α-cristobalite SiO2(101) with 4.9 Q³ silanols/nm², O atom (bonded to Mo) of intact adsorbed MoOCl4, coverage 0.61 per nm² by r2SCAN on r2SCAN+rVV10 geometries → ground-state q_Bader(O) -0.65 e, Bader charge on O in the core-hole state, including the charge of the hole -0.45 e, ΔN_Bader of the adsorbate (core-hole state minus ground state, overestimates charge transfer) 0.11